Simulation summary

At the r2SCAN level, an O atom (bonded to 3 In and 1 Zn; to 3 In without the defect; 3.51 Å from the defect) at interstitial H (charge +1; as a hydroxyl; nearest metals Zn at 2.6 Å, In at 2.7 Å, In at 2.8 Å, Ga at 3.2 Å and Ga at 3.2 Å) in underdense amorphous InGaZnO4 of density 5.53 g/cm³ (remark: not checked against measurements; a learned potential made the glass; includes a lasting rearrangement of the glass; without the cell's charged background, about 0.2 eV higher per unit of positive charge; with the core hole its sign may differ) shows an O 1s BE shift (initial state only) vs. mean O BE of the defect-free film of 0.31 eV and an initial-state contribution to the O 1s binding energy shift, referenced to the same atom with no defect present of 0.93 eV.

At the PBEsol on HSE06 geometries level, carbon replacing oxygen in monoclinic ZrO2 (space group P21/c) (charge +1, spin 1/2, on the O site with 3 Zr at a mean 2.09 Å, about C1 symmetry, nucleus: O with 3 Zr at 2.05 to 2.13 Å, 2.72 Å from the atom with the most spin) (remark: this charge is never the stable one) shows a ¹⁷O Fermi contact term of -9.86 MHz, a ¹⁷O dipolar hyperfine coupling T (A∥ = a_iso + 2T) of -6.66 MHz, an oxygen-17 quadrupole coupling constant (QCC) of 0.49 MHz and a net spin within the atom's Voronoi cell of 0.046 electrons.

At the r2SCAN level, an O atom (neighbours In at 2.11 Å (which has 5 O), In at 2.19 Å (6 O), In at 2.31 Å (6 O), In at 2.37 Å (4 O); 3.1 Å from the defect) at an O vacancy (charge +1; the missing O was bonded to 4 In; nearest metals In at 2.0 Å, In at 2.3 Å, In at 2.4 Å, In at 2.8 Å and In at 4.0 Å) in amorphous In2O3 (remark: a learned potential made the glass; it may ionize in a larger cell; this form is never the stable one in HSE06) shows a spin-up minus spin-down s-electron count in the atomic PAW sphere of 0.008 electrons and a p component of the local spin magnetization in the PAW sphere of 0.078 electrons.

According to a mean-field microkinetic model on RPBE//rev-vdW-DF2 (worse than guessing on published processes), thermal ALD of Ru on Ru(0001) from Ru(cymene)(tmm), then (CH3)2NNH2 (doses: 10 Pa for 2 s then 100 Pa for 10 s, with 5 s purges, cymene: p-cymene, tmm: trimethylenemethane) (remark: this model missed its lab check; the model has no sink for the precursor's carbon, so any that stays limits growth; no growth of Ru, with solid C favoured; that may be false, as this functional puts deposition too far uphill) has a net Ru deposition per ALD cycle at 100 °C of 0.00 atoms/nm² and a net Ru deposition per ALD cycle at 200 °C of 0.00 atoms/nm².

According to optB88-vdW//r2SCAN+rVV10, the reaction O-H* + HfCp2Cl2 → O-Hf(C5H5)2Cl* + HCl (HfCp2Cl2 = dichlorobis(cyclopentadienyl)hafnium) on amorphous HfO2 with 6.7 OH/nm² (cell footprint 1.19 nm²) (remark: r2SCAN+rVV10 missed its lab check on barriers; one patch of a glass that a learned potential made) has an activation energy from the adsorbed state of 0.82 eV and a ΔE‡ relative to the separated reactants of -0.68 eV.

According to PBEsol, vacant O site in a stack of non-crystalline Ta2O5 between TiN(001) contacts with 5.2×10¹⁴ more O atoms per cm² (1.9 Å from the terminating plane of the electrode at interface 2, local bonding 1 Ta + 1 Ti, density per area 8.6×10¹³ cm⁻²) (remark: one site in one model; only metastable here; only its sign was checked against measurements) has a change in the barrier to electrons at the gate electrode (positive when the effective work function goes up) of -0.20 eV.

According to ωB97M-V/SMD//B3LYP-D4 with no outer waters, the aqueous conversion of [Co(CN)(H2O)5]⁺ (octahedral, quartet, ligand bound by 1 C) to [Co(CN)(H2O)4]⁺ (trigonal bipyramidal, quartet, ligand bound by 1 C) (balanced by liquid water; ligand, in any protonation state: cyanide) (remark: not checked against measurements) has a standard Gibbs energy difference (products − reactants) at 25 °C of 16.5 kJ mol⁻¹.

At the transition-state theory on rev-vdW-DF2 on r2SCAN+rVV10 geometries level, one HF molecule in hydrogenated a-C containing 36 atom % H (C96H54 supercell) (remark: not checked against measurements; the glass is a bond-switching model; may hold only below about 10^2 Pa; uncertain by an order of magnitude or more; a real film may be far more permeable) shows a lg P at 25 °C (permeability P in mol/(m·s·Pa), dilute permeant, median over 5 cells) of -28.3.

At the r2SCAN+rVV10 level, the reaction La(hfac)3* + 3 H* (on O) → La vacancy holding 3 H + La(hfac)3(g) at a top La atom (originally bonded to 6 O) on adsorbate-free hexagonal La2O3(0001) surface (simulation cell with a 1.20 nm² cross-section parallel to the surface) (remark: not checked against measurements; a state may be metastable; crowded by its periodic images) shows a desorption energy of the volatile etch product of 5.38 eV.

At the r2SCAN+rVV10 level, an otherwise bare Y2O3(111) slab in the bixbyite structure carrying 0.5 adsorbed HF per nm² (simulation cell with a 1.94 nm² cross-section parallel to the surface) shows an E_HOMO of the slab's top half (vs. vacuum level) of -5.66 eV and a LUMO level of the upper half of the slab relative to vacuum of -2.03 eV.

According to transition-state theory on PBE0-D3(BJ), the gas-phase reaction Ti(tBu)Cl3 → TiHCl3 + Me2C=CH2 (remark: not checked against measurements; the saddle lies below the separated products) has a log10 of the high-pressure-limit rate constant in s⁻¹ at 200 °C of -2.2, a log10 of the high-pressure-limit rate constant in s⁻¹ at 300 °C of 0.5 and a log10 of the high-pressure-limit rate constant in s⁻¹ at 400 °C of 2.4.

At the r2SCAN-D4//ωB97X-D3(BJ) level, the gas-phase dissociative electron attachment e⁻ + SiMe3(O2CH) → SiMe2(O2CH)⁻ (rearranged) + CH3 (remark: not checked against measurements) shows a 0 K thermochemical threshold energy of 2.35 eV.

According to RPBE//r2SCAN+rVV10, the reaction H2(g) + Cl* → H* + HCl(g) (exchange with a surface group; the two bonds swap partners) at a surface Si atom on Cl-terminated Si(001)-(2×1) with one subsurface P atom directly below the reaction site (cell cross-section 2.36 nm² parallel to the surface) (remark: not checked against measurements) has an adsorption energy of the reactant before it reacts (negative values mean binding) of 0.01 eV, an E(separated products) − E(separated reactants) of 0.48 eV, an E_rxn with the gaseous product still adsorbed, relative to the separated reactants of 0.50 eV and an energy required to desorb the gaseous product of -0.02 eV.

According to r2SCAN+rVV10 with HSE06 band edges, interstitial B in As2Se3 (space group C2/m) (with the pure elements as reservoirs) (remark: a lower state may be missing; not checked against measurements) has a ΔH_f (E_F = E_VBM + E_g/2) of 0.53 eV and a thermodynamically stable charge state at E_F = E_VBM + E_g/2 of 1 e.

According to LC-ωPBE-D3(BJ)/SMD//B3LYP-D4, the wet-etch step in which HF2⁻(aq) breaks the Si-Si bond of SiH(GeH3)2-SiH3 (cluster model of SiGe) (1 M etchant, 3 more waters treated explicitly, associative channel) (remark: this method missed its lab check) has a Gibbs free energy of the reactant complex relative to the separated reactants at 25 °C of 27.8 kJ mol⁻¹, a free energy of activation from the separated reactants to the first transition state at 25 °C (Si–F bond formation with 2 hydrogen transfers) of 80.0 kJ mol⁻¹, a free energy of intermediate 1 (adduct) at 25 °C with respect to the separated reactants of 69.5 kJ mol⁻¹, a Gibbs free energy of the second intermediate (bond cleaved, new group on the central atom) relative to the separated reactants at 25 °C of 131.3 kJ mol⁻¹, a Gibbs free energy of TS3 (2 H transfers) relative to the separated reactants at 25 °C of 134.3 kJ mol⁻¹ and a relative Gibbs energy of the post-reaction complex (25 °C, separated reactants as zero) of -31.2 kJ mol⁻¹.

At the HSE06 + Boltzmann transport with a constant mean free path level, LaRu4P12 (space group Im-3) (geometry optimized at the r²SCAN level) (remark: the same calculation in r2SCAN missed its lab check) shows an ordinary R_H (295 K, B → 0) of -1.49 ×10⁻¹⁰ m³/C.

According to PBEsol, the band of the O-H stretch of weakly hydrogen-bonded OH bonded to Si (the higher in wavenumber of 2 such; one mode per cell) at the reacting site after the step Hf-O-H* + ZrCl4 → Hf-O-ZrCl3* + HCl (earlier: HfCl4 binds at O-H and loses Cl as HCl, then H2O replaces the grafted group's Cl with OH, releasing HCl (three times)) on α-cristobalite SiO2(101) with 4.9 single silanols per nm² (1.6 nm² cell) (remark: not checked against measurements; the product may have lower forms; rough, from few k-points) has an in-plane infrared intensity I_x + I_y per cell of 500 km/mol.

According to harmonic transition-state theory on rev-vdW-DF2, SiH2OCH(CH3)2(ads) → SiHOCH(CH3)2(ads) + H(ads) on Si-terminated C54-phase TiSi2(111) (remark: this method missed its lab check on barriers) has a log₁₀ of the forward rate constant k_f (s⁻¹) at 200 °C of 9.2, a log₁₀ of the forward rate constant k_f (s⁻¹) at 300 °C of 9.8, a log₁₀ of the forward rate constant k_f (s⁻¹) at 400 °C of 10.3 and a common logarithm of the rate constant of the back reaction in s⁻¹ per site, at 300 °C and unit coverages of 8.8.

At the PBEsol ΔSCF on r2SCAN+rVV10 geometries level, an In atom (bonded to 3 Cl, and to 3 O of the surface) of intact adsorbed InCl3 on amorphous Al2O3 with 7.2 OH groups/nm² (0.90 nm⁻² coverage) (remark: its lab check passed, but had no case like this; one small patch, and a learned potential made the glass; the surface is metastable, as it has a lower form; its calibration, in a metal, may not carry over; a bond of the surface opens) shows an In 3d5/2 core-level binding energy (CLBE, from the surface's pre-adsorption vacuum level, aligned to one measured peak) of 450.23 eV.

At the DD-PBE0 + transition-state theory with r2SCAN prefactors level, O-vacancy defect in an a-In-Zn-O film composition of In:Zn = 1:1 (atomic) (162-atom cell, configuration 7) (remark: a learned potential made the glass; not checked against measurements; corrected for the glass's own relaxation) shows a defect diffusivity at 100 °C in charge state +2, as log10(D in cm²/s) of -20.4, a defect diffusivity at 200 °C in charge state +2, as log10(D in cm²/s) of -16.3, a defect diffusivity at 300 °C in charge state +2, as log10(D in cm²/s) of -13.7 and a defect diffusivity at 400 °C in charge state +2, as log10(D in cm²/s) of -11.9.

According to DD-RSH-CAM, chromium replacing molybdenum in 2H-MoSe2 (space group P63/mmc) (remark: less sure for a partly filled d or f shell; this method missed its lab check) has an acceptor ionization energy (0/−) of 0.79 eV and a (0/−) level's depth below the conduction band minimum of 0.59 eV.

According to optB88-vdW//rev-vdW-DF2, HN(CH3)2(ads) → N(CH3)2(ads) + H(ads) on TiN(100) with mixed N/Ti termination (remark: not checked against measurements) has an energy of reaction with all species adsorbed separately of 0.53 eV.

At the rev-vdW-DF2 level, C2H5/W(110) (remark: this method missed its lab check) shows an E_f (vs. CH4(g), H2(g)) of 0.39 eV.

At the LAK on r2SCAN geometries level, an In atom (neighbours O at 2.12, 2.14, 2.18, 2.19, 2.20 and 2.28 Å; nearest metal In at 3.13 Å; 2.72 Å from the defect) at interstitial H (charge 0; as H on metal; nearest metals Zn at 1.7 Å, In at 2.7 Å, In at 2.7 Å, In at 2.8 Å and In at 3.0 Å) in amorphous In-Ga-Zn oxide (In:Ga:Zn = 4:1:1) (remark: a learned potential made the glass; this form is never the stable one in HSE06) shows a spin-up minus spin-down s-electron count in the atomic PAW sphere of -0.003 electrons, a p component of the local spin magnetization in the PAW sphere of -0.004 electrons and a d spin density integrated over the atom's PAW sphere of -0.001 electrons.

According to r2SCAN+rVV10, F adatom on clean Ti(0001) (adsorbate density 0.84 nm^-2) (remark: the slab's magnetism is unchecked; the slab's magnetism is probably much exaggerated; some Bader basins are ill defined) has an adsorbate charge state from Bader charge analysis (net charge, electron gain negative) of -0.82 e.

According to ωB97X-D3(BJ), gaseous 4-FC6H4NH2 (name: 4-fluoroaniline) has a ZPVE of 2.997 eV.

According to scalar-relativistic MP2, an isolated system of one neutral calcium atom and one neutral thallium atom (lowest potential curve found, separated-atom asymptote set to zero) (remark: not checked against measurements; lacks spin-orbit coupling, which matters here) has an interaction energy ΔE_int at 2.8 Å of 0.168 eV.

According to scalar-relativistic PBE0, an isolated system of one neutral beryllium atom and one neutral molybdenum atom (lowest state found, classical two-body scattering using the repulsive portion of V(R), COM collision energy) (remark: not checked against measurements) has a σ_m at 100 eV of 2.20 Å², a σ_m at 300 eV of 1.20 Å², a σ_m at 1000 eV of 0.532 Å² and a σ_m at 3000 eV of 0.216 Å².

According to r2SCAN+rVV10, Ru adatom on free-standing 1H-MoS2 monolayer with a θ = 21.8° 5-7 tilt GB featuring S-S bonds (remark: not checked against measurements; a trap on the path costs more to leave; assumes that the spin changes freely; leaving the opening costs more) has a ΔE‡ for passage through the sheet, relative to the landing site of 0.30 eV.

According to optB86b-vdW on r2SCAN geometries, a neutral vacancy on the titanium sublattice in RuTi (space group Pm-3m) (rich conditions defined by equilibrium with the elemental solids or by vacancy formation energies falling to zero, other intermetallic or compound phases disregarded) (remark: not checked against measurements) has an energy of formation at Ru-rich chemical potentials of 1.91 eV and an energy of formation at Ti-rich chemical potentials of 3.44 eV.

According to transition-state theory on optB88-vdW//r2SCAN+rVV10, the reaction Mo(NMe2)3* + H2 → MoH(NMe2)2* + HNMe2 on amorphous Si3N4 with 4.3 NH2 and 4.3 NH per nm², carrying the product of N-H* + Mo(NMe2)4 → N-Mo(NMe2)3* + HNMe2 (1.16 nm² cell, gas at 10 Pa) (remark: not checked against measurements; a structure isn't fully relaxed; its edge-sharing tetrahedra may be unusually reactive; one patch of a glass that a learned potential made; the reference surface relaxed to a lower form; the slab has a lower form) has a log10(k_rev/s⁻¹) at 250 °C of 10.0.

According to HSE06 ΔSCF on r2SCAN geometries, a Zn atom (neighbours O at 1.93, 1.95, 1.97 and 2.05 Å; nearest metal Ga at 2.99 Å) in amorphous multicomponent oxide with In, Ga and Zn cations in a mole ratio of 1:2:1 (undefected host, quenched structure no. 3) (remark: not checked against measurements; a learned potential made the glass) has a Zn 2p BE shift vs. mean Zn BE of the defect-free film of 0.01 eV.